{"compound": "tBuNH2 adsorbed on bare cubic TaN(100), distorted", "system": "coverage 0.65 × 10¹⁴ cm⁻², molecular state", "method": "r2SCAN+rVV10", "remark": "the thin slab distorts; the surface is metastable, as it has a lower form", "adsorbate net charge from Bader analysis [e]": 0.02, "ΔΦ [eV]": -0.68}